DFT results

| crystal | space group | case | theory | work function [eV] |
|---|---|---|---|---|
| RhCo | R-3m | (11-20) surface, 5.2 Å film | PBE | 4.2 |